Calculated properties

r2SCAN+U run on Mn5O8 (C2/m) finished: magnetisation μ_0M = 0.00 T, energy of the lowest non-ferromagnetic order relative to the ferromagnetic state = -1 meV per magnetic atom
r2SCAN meta-GGA run on MnPt6Cu (Fm-3m) finished: magnetisation μ_0M = 0.00 T, abs(P(E_F)) = 0.00 %